Simulation summary

HSE06 gives AgPbOBr [P4/nmm] (at 2 GPa) a theoretical smallest direct gap of 1.330 eV.
r2SCAN0 gives In2Al4As5Sb [P3m1] (+0.5% biaxial strain in the (0001) plane) a theoretical smallest direct gap of 2.082 eV.